First-principles data

scalar-relativistic r²SCAN run on F + Re system (two neutral atoms in free space), putative electronic ground state finished: highest occupied orbital energy (0.5 Å apart) = -3.96 eV, highest occupied orbital energy (0.6 Å apart) = -3.43 eV, highest occupied orbital energy (0.7 Å apart) = -3.84 eV, highest occupied orbital energy (0.8 Å apart) = -4.15 eV, highest occupied orbital energy (0.9 Å apart) = -4.46 eV, highest occupied orbital energy (1 Å apart) = -4.73 eV
scalar-relativistic r²SCAN run on Na + Se system (two neutral atoms in free space), putative electronic ground state finished: highest occupied orbital energy (0.2 Å apart) = -4.48 eV, highest occupied orbital energy (0.25 Å apart) = -3.65 eV, highest occupied orbital energy (0.3 Å apart) = -3.41 eV, highest occupied orbital energy (0.35 Å apart) = -3.23 eV, highest occupied orbital energy (0.4 Å apart) = -3.39 eV, highest occupied orbital energy (0.45 Å apart) = -3.99 eV
scalar-relativistic r²SCAN run on Ne + Pt system (two neutral atoms in free space), putative electronic ground state finished: highest occupied orbital energy (1.2 Å apart) = -4.55 eV, highest occupied orbital energy (1.3 Å apart) = -5.09 eV, highest occupied orbital energy (1.4 Å apart) = -5.46 eV, highest occupied orbital energy (1.5 Å apart) = -5.43 eV, highest occupied orbital energy (1.6 Å apart) = -5.24 eV, highest occupied orbital energy (1.8 Å apart) = -4.90 eV
scalar-relativistic r²SCAN run on H + Zr system (two neutral atoms in free space), putative electronic ground state finished: highest occupied orbital energy (0.05 Å apart) = -3.89 eV, highest occupied orbital energy (0.07 Å apart) = -4.02 eV, highest occupied orbital energy (0.1 Å apart) = -4.03 eV, highest occupied orbital energy (0.125 Å apart) = -4.02 eV, highest occupied orbital energy (0.15 Å apart) = -4.02 eV, highest occupied orbital energy (0.2 Å apart) = -4.03 eV
scalar-relativistic r²SCAN run on Ne + P system (two neutral atoms in free space), putative electronic ground state finished: highest occupied orbital energy (0.8 Å apart) = -3.66 eV, highest occupied orbital energy (0.9 Å apart) = -3.57 eV, highest occupied orbital energy (1 Å apart) = -3.58 eV, highest occupied orbital energy (1.1 Å apart) = -3.66 eV, highest occupied orbital energy (1.2 Å apart) = -3.78 eV, highest occupied orbital energy (1.3 Å apart) = -3.91 eV
scalar-relativistic r²SCAN run on Kr + Cd system (two neutral atoms in free space), putative electronic ground state finished: highest occupied orbital energy (0.3 Å apart) = -3.18 eV, highest occupied orbital energy (0.35 Å apart) = -3.16 eV, highest occupied orbital energy (0.4 Å apart) = -2.31 eV, highest occupied orbital energy (0.45 Å apart) = -2.99 eV, highest occupied orbital energy (0.5 Å apart) = -3.37 eV, highest occupied orbital energy (0.6 Å apart) = -2.42 eV
scalar-relativistic r²SCAN run on an isolated pair of neutral Fe and Te atoms, lowest electronic state found finished: highest occupied orbital energy (1.3 Å apart) = -5.38 eV, highest occupied orbital energy (1.4 Å apart) = -5.01 eV, highest occupied orbital energy (1.5 Å apart) = -4.83 eV, highest occupied orbital energy (1.6 Å apart) = -5.31 eV, highest occupied orbital energy (1.8 Å apart) = -5.16 eV, highest occupied orbital energy (2 Å apart) = -5.04 eV
scalar-relativistic r²SCAN run on an isolated pair of neutral Al and Cl atoms, lowest electronic state found finished: highest occupied orbital energy (0.9 Å apart) = -3.65 eV, highest occupied orbital energy (1 Å apart) = -3.83 eV, highest occupied orbital energy (1.1 Å apart) = -4.16 eV, highest occupied orbital energy (1.2 Å apart) = -4.46 eV, highest occupied orbital energy (1.3 Å apart) = -4.68 eV, highest occupied orbital energy (1.4 Å apart) = -4.85 eV